First-principles data

| formula | symmetry | case | method | remark | result |
|---|---|---|---|---|---|
| single interstitial Na atom in a-GeO2 | - | q = +1, mean over supercells | r²SCAN | a learned potential made the glass | Bader charge of Na (at the transition state of migration) 0.94 e; net spin moment (at the transition state of migration) 0 μB; distance from Na to its nearest atom (at the transition state of migration) 2.40 Å; strain energy of the glass (at the transition state of migration) 0.38 eV |
| single Na atom on free-standing ML 1H-MoS2 with a pair of nearest-neighbour vacant S columns | - | where the atom settles on the sheet | r2SCAN+rVV10 | - | Bader charge of Na 0.89 e; Hirshfeld moment of Na 0.00 μB; net spin moment 1 μB; shortest Na-Mo distance 3.24 Å |
| single interstitial Na atom in a-Ta2O5 | - | q = +1, mean over supercells | r²SCAN | a learned potential made the glass | Bader charge of Na (at the start of migration) 0.90 e; net spin moment (at the start of migration) 0 μB; distance from Na to its nearest atom (at the start of migration) 2.34 Å; strain energy of the glass (at the start of migration) 0.37 eV |
| additional Na atom in phosphosilicate glass (PSG) containing one P atom for every eight Si atoms | - | q = +1, ensemble mean over amorphous models, lowest-energy site in each | r²SCAN | the glass is a bond-switching model | Bader charge of Na 0.92 e; net spin moment 0 μB |
| single interstitial Na atom in a-SrTiO3 | - | q = +1, mean over supercells | r²SCAN | a learned potential made the glass | Bader charge of Na (at the transition state of migration) 0.86 e; net spin moment (at the transition state of migration) 0 μB; distance from Na to its nearest atom (at the transition state of migration) 2.12 Å; strain energy of the glass (at the transition state of migration) 1.24 eV |
| single interstitial Na atom in a-TiSi | - | optimized from starting points in the largest free-volume pockets, avg. over sites | r²SCAN | a learned potential made the glass | Bader charge of Na (at the easiest hop's saddle) 0.72 e; Bader volume of Na (at the easiest hop's saddle) 7.3 Å³; magnetic moment of Na (at the easiest hop's saddle) 0.0 μB; distance from Na to its nearest atom (at the easiest hop's saddle) 2.50 Å |
| single interstitial Na atom in a-Si3N4 | - | q = +1, mean over supercells | r²SCAN | a learned potential made the glass | Bader charge of Na (at the transition state of migration) 0.83 e; net spin moment (at the transition state of migration) 0 μB; distance from Na to its nearest atom (at the transition state of migration) 2.06 Å; strain energy of the glass (at the transition state of migration) 1.93 eV |
| cobalt silicide (CoSi2) | Fm-3m, #225 | sodium dopant on a cobalt site | r²SCAN | - | Bader charge of Na 0.72 e; magnetic moment of Na 0.0 μB; relaxation volume 18.1 Å³; shortest Na-Si distance 2.56 Å |
| single Na atom on freestanding 1T-HfS2 monolayer with one S vacancy in the top S layer | - | landing site for approach from below | r2SCAN+rVV10 | - | Bader charge of Na 0.90 e; Hirshfeld moment of Na 0.00 μB; net spin moment 1 μB; shortest Na-S distance 2.74 Å |
| interstitial Na in a-SiCN:H with 39 at.% H | - | q = 0, mean over supercells | r²SCAN | the glass is a bond-switching model; charge or spin leaves the guest in some cells | Bader charge of Na (at the transition state of migration) 0.70 e; net spin moment (at the transition state of migration) 1 μB; distance from Na to its nearest atom (at the transition state of migration) 2.21 Å; strain energy of the glass (at the transition state of migration) 1.25 eV |
| GaP | F-43m | interstitial Na at the intrinsic stacking fault on (111), charge +1 | r2SCAN (VASP) | - | Bader charge of Na (on the lowest site in the fault) 0.8 e; shortest Na-P distance (on the lowest site in the fault) 2.642 Å; Bader charge of Na (far from the fault) 0.8 e; shortest Na-Ga distance (far from the fault) 2.561 Å |
| one Na atom on free-standing monolayer h-BN with a single N vacancy | - | where it lands from below | r2SCAN+rVV10 | - | Bader charge of Na 0.83 e; Hirshfeld moment of Na 0.00 μB; net spin moment 0 μB; shortest Na-B distance 2.70 Å |
| single Na atom on freestanding GaS monolayer with one S vacancy in the top S layer | - | adsorbed from above | r2SCAN+rVV10 | - | Bader charge of Na 0.90 e; Hirshfeld moment of Na 0.01 μB; net spin moment 1 μB; shortest Na-S distance 2.71 Å |
| single Na atom on freestanding pristine monolayer 1T-ZrS2 | - | where the atom settles on the sheet | r2SCAN+rVV10 | - | Bader charge of Na 0.90 e; shortest Na-S distance 2.74 Å |
| α-quartz SiO2 | P3221, #154 | carbon dopant on an oxygen site neighboring sodium in an interstitial position, charge -1, atom: Na with 5 O at 2.14 to 2.61 Å and 1 Si at 2.74 Å, part of the defect | r²SCAN | - | Bader charge of Na (ground state) 0.87 e |
| interstitial Na in borosilicate glass at 4 B : 15 Si | - | q = +1, mean over supercells | r²SCAN | the glass is a bond-switching model | Bader charge of Na (at the transition state of migration) 0.92 e; net spin moment (at the transition state of migration) 0 μB; distance from Na to its nearest atom (at the transition state of migration) 2.28 Å; strain energy of the glass (at the transition state of migration) 0.45 eV |
| an extra Na atom in amorphous W4N | - | relaxed from the largest voids, mean over sites | r²SCAN | a learned potential made the glass | Bader charge of Na (at the easiest hop's saddle) 0.74 e; Bader volume of Na (at the easiest hop's saddle) 6.4 Å³; magnetic moment of Na (at the easiest hop's saddle) 0.0 μB; distance from Na to its nearest atom (at the easiest hop's saddle) 2.14 Å |
| single Na atom on freestanding 1H-NbS2 monolayer with one S vacancy in the top S layer | - | landing site for approach from below | rev-vdW-DF2 | - | Bader charge of Na 0.90 e; Hirshfeld moment of Na 0.00 μB; net spin moment 0 μB; shortest Na-S distance 2.73 Å |
| an extra Na atom in organosilicate glass (SiCOH) with CH2 as a quarter of its bridges | - | charge 0, mean over cells | r²SCAN | the glass is a bond-switching model; charge or spin leaves the guest in some cells | Bader charge of Na (at the start of migration) 0.60 e; net spin moment (at the start of migration) 1 μB; distance from Na to its nearest atom (at the start of migration) 2.47 Å; strain energy of the glass (at the start of migration) 0.17 eV |
| Cu | Fm-3m, #225 | sodium diffusing by the vacancy mechanism, substituting for Cu, as a complex with a vacant Cu site | r²SCAN | - | Bader charge of Na (at the transition state) 0.75 e; magnetic moment of Na (at the transition state) 0.0 μB; relaxation volume (at the transition state) 5.6 Å³; shortest Na-Cu distance (at the transition state) 2.54 Å |
| single interstitial Na atom in a-LaAlO3 | - | q = +1, mean over supercells | r²SCAN | a learned potential made the glass | Bader charge of Na (at the start of migration) 0.85 e; net spin moment (at the start of migration) 0 μB; distance from Na to its nearest atom (at the start of migration) 2.25 Å; strain energy of the glass (at the start of migration) 0.83 eV |
| one Na atom on free-standing monolayer 1T-PtS2 with two S vacancies, one in each face and as close as they can be | - | where it lands | r2SCAN+rVV10 | - | Bader charge of Na 0.89 e; Hirshfeld moment of Na 0.00 μB; net spin moment 1 μB; shortest Na-Pt distance 2.98 Å |
| zirconium nitride (ZrN) | Fm-3m, #225 | interstitial sodium (Na_i) diffusion | r²SCAN | - | Bader charge of Na (at the transition state) 0.73 e; magnetic moment of Na (at the transition state) 0.0 μB; relaxation volume (at the transition state) 19.0 Å³; shortest Na-N distance (at the transition state) 1.96 Å; shortest Na-Zr distance (at the transition state) 2.18 Å |
| single Na atom on freestanding 1T-TiS2 monolayer with one S vacancy in the top S layer | - | landing site for approach from below | r2SCAN+rVV10 | - | Bader charge of Na 0.91 e; Hirshfeld moment of Na 0.00 μB; net spin moment 3 μB; shortest Na-S distance 2.73 Å |